1. platinum(IV) sulfate [C2/m], at 600 K: r²SCAN+rVV10 wavenumber below which modes carry 50% of the heat in a polycrystal with 100 nm grains 70 cm-1, wavenumber below which modes carry 90% of the heat in a polycrystal with 100 nm grains 336 cm-1
2. SrZnMn(PO4)2 [P-1], at 600 K: r²SCAN+U wavenumber below which modes carry 50% of the heat in a polycrystal with 100 nm grains 57 cm-1, wavenumber below which modes carry 90% of the heat in a polycrystal with 100 nm grains 202 cm-1
3. Cs4Co3F10 [P-1], at 300 K: r²SCAN+U wavenumber below which modes carry 50% of the heat in a polycrystal with 100 nm grains 32 cm-1, wavenumber below which modes carry 90% of the heat in a polycrystal with 100 nm grains 180 cm-1
4. ThMnSe3 [Cmcm], at 300 K: DFT-r2SCAN wavenumber below which modes carry 50% of the heat in a polycrystal with 100 nm grains 49 cm-1, wavenumber below which modes carry 90% of the heat in a polycrystal with 100 nm grains 153 cm-1
5. Cr11K3S18 [C2/m], at 600 K: DFT-r2SCAN wavenumber below which modes carry 50% of the heat in a polycrystal with 100 nm grains 102 cm-1, wavenumber below which modes carry 90% of the heat in a polycrystal with 100 nm grains 197 cm-1
6. ScInO3 [R-3], at 300 K: DFT-r2SCAN wavenumber below which modes carry 50% of the heat in a polycrystal with 100 nm grains 92 cm-1, wavenumber below which modes carry 90% of the heat in a polycrystal with 100 nm grains 262 cm-1
7. CoSnO3 [R-3], at 300 K: r²SCAN+U wavenumber below which modes carry 50% of the heat in a polycrystal with 100 nm grains 88 cm-1, wavenumber below which modes carry 90% of the heat in a polycrystal with 100 nm grains 221 cm-1
8. ZnHgS2 [Cm], at 300 K: DFT-r2SCAN wavenumber below which modes carry 50% of the heat in a polycrystal with 100 nm grains 68 cm-1, wavenumber below which modes carry 90% of the heat in a polycrystal with 100 nm grains 134 cm-1
9. spinel MgGa2O4 [Fd-3m], at 300 K: DFT-r2SCAN wavenumber below which modes carry 50% of the heat in a polycrystal with 100 nm grains 105 cm-1, wavenumber below which modes carry 90% of the heat in a polycrystal with 100 nm grains 287 cm-1
10. CrGaCu2O4 [P-3m1], at 600 K: r²SCAN+U wavenumber below which modes carry 50% of the heat in a polycrystal with 100 nm grains 135 cm-1, wavenumber below which modes carry 90% of the heat in a polycrystal with 100 nm grains 309 cm-1
11. Cu2Te2O5Br2 [P-4], at 300 K: DFT-r2SCAN wavenumber below which modes carry 50% of the heat in a polycrystal with 100 nm grains 33 cm-1, wavenumber below which modes carry 90% of the heat in a polycrystal with 100 nm grains 212 cm-1
12. CaSr4S5 [I4/mmm], at 600 K: r²SCAN+rVV10 wavenumber below which modes carry 50% of the heat in a polycrystal with 100 nm grains 81 cm-1, wavenumber below which modes carry 90% of the heat in a polycrystal with 100 nm grains 141 cm-1
13. indium antimonate [P21/c], at 600 K: DFT-r2SCAN wavenumber below which modes carry 50% of the heat in a polycrystal with 100 nm grains 108 cm-1, wavenumber below which modes carry 90% of the heat in a polycrystal with 100 nm grains 248 cm-1
14. HoPtSb [F-43m], at 300 K: DFT-r2SCAN wavenumber below which modes carry 50% of the heat in a polycrystal with 100 nm grains 71 cm-1, wavenumber below which modes carry 90% of the heat in a polycrystal with 100 nm grains 136 cm-1
15. ScPSe2S2 [P-1], at 600 K: r²SCAN+rVV10 wavenumber below which modes carry 50% of the heat in a polycrystal with 100 nm grains 38 cm-1, wavenumber below which modes carry 90% of the heat in a polycrystal with 100 nm grains 136 cm-1
16. Zn2BaSi2O7 [Cmcm], at 600 K: DFT-r2SCAN wavenumber below which modes carry 50% of the heat in a polycrystal with 100 nm grains 54 cm-1, wavenumber below which modes carry 90% of the heat in a polycrystal with 100 nm grains 176 cm-1
17. BaYAgTe2Se [Cmcm], at 300 K: r²SCAN+rVV10 wavenumber below which modes carry 50% of the heat in a polycrystal with 100 nm grains 40 cm-1, wavenumber below which modes carry 90% of the heat in a polycrystal with 100 nm grains 100 cm-1
18. TaBa2As3 [Cmcm], at 600 K: r²SCAN+rVV10 wavenumber below which modes carry 50% of the heat in a polycrystal with 100 nm grains 52 cm-1, wavenumber below which modes carry 90% of the heat in a polycrystal with 100 nm grains 124 cm-1
19. lanthanum niobate [P2/c], at 300 K: DFT-r2SCAN wavenumber below which modes carry 50% of the heat in a polycrystal with 100 nm grains 88 cm-1, wavenumber below which modes carry 90% of the heat in a polycrystal with 100 nm grains 383 cm-1
20. Mg2FePtO6 [R3], at 600 K: r²SCAN+U wavenumber below which modes carry 50% of the heat in a polycrystal with 100 nm grains 86 cm-1, wavenumber below which modes carry 90% of the heat in a polycrystal with 100 nm grains 213 cm-1
21. Sm2SiO4Se [Pbcm], at 600 K: DFT-r2SCAN wavenumber below which modes carry 50% of the heat in a polycrystal with 100 nm grains 70 cm-1, wavenumber below which modes carry 90% of the heat in a polycrystal with 100 nm grains 370 cm-1
22. Al2BaTe2Se2 [Cccm], at 300 K: r²SCAN+rVV10 wavenumber below which modes carry 50% of the heat in a polycrystal with 100 nm grains 45 cm-1, wavenumber below which modes carry 90% of the heat in a polycrystal with 100 nm grains 318 cm-1
23. Y2Te4O11 [C2/c], at 600 K: DFT-r2SCAN wavenumber below which modes carry 50% of the heat in a polycrystal with 100 nm grains 51 cm-1, wavenumber below which modes carry 90% of the heat in a polycrystal with 100 nm grains 228 cm-1
24. Al2Ca5Sb6 [Pbam], at 300 K: r²SCAN+rVV10 wavenumber below which modes carry 50% of the heat in a polycrystal with 100 nm grains 52 cm-1, wavenumber below which modes carry 90% of the heat in a polycrystal with 100 nm grains 103 cm-1
25. SrYO4B [Pnma], at 600 K: DFT-r2SCAN wavenumber below which modes carry 50% of the heat in a polycrystal with 100 nm grains 75 cm-1, wavenumber below which modes carry 90% of the heat in a polycrystal with 100 nm grains 285 cm-1
26. O1-nickel dioxide, at 600 K: r²SCAN+U+rVV10 wavenumber below which modes carry 50% of the heat in a polycrystal with 100 nm grains 203 cm-1, wavenumber below which modes carry 90% of the heat in a polycrystal with 100 nm grains 382 cm-1
27. SbBO4 [I41/amd], at 300 K: DFT-r2SCAN wavenumber below which modes carry 50% of the heat in a polycrystal with 100 nm grains 134 cm-1, wavenumber below which modes carry 90% of the heat in a polycrystal with 100 nm grains 341 cm-1
28. Be2Sn2AsP3 [C2], at 300 K: DFT-r2SCAN wavenumber below which modes carry 50% of the heat in a polycrystal with 100 nm grains 72 cm-1, wavenumber below which modes carry 90% of the heat in a polycrystal with 100 nm grains 200 cm-1
29. CdIn2GeAs4 [I-42m], at 600 K: r²SCAN+rVV10 wavenumber below which modes carry 50% of the heat in a polycrystal with 100 nm grains 42 cm-1, wavenumber below which modes carry 90% of the heat in a polycrystal with 100 nm grains 110 cm-1
30. MnPS3 [R-3], at 300 K: r²SCAN+rVV10 wavenumber below which modes carry 50% of the heat in a polycrystal with 100 nm grains 61 cm-1, wavenumber below which modes carry 90% of the heat in a polycrystal with 100 nm grains 122 cm-1
31. MnNi3Mg3O8 [R-3m], at 300 K: r²SCAN+U wavenumber below which modes carry 50% of the heat in a polycrystal with 100 nm grains 124 cm-1, wavenumber below which modes carry 90% of the heat in a polycrystal with 100 nm grains 337 cm-1
32. Nd4O4Se3 [Amm2], at 300 K: DFT-r2SCAN wavenumber below which modes carry 50% of the heat in a polycrystal with 100 nm grains 72 cm-1, wavenumber below which modes carry 90% of the heat in a polycrystal with 100 nm grains 343 cm-1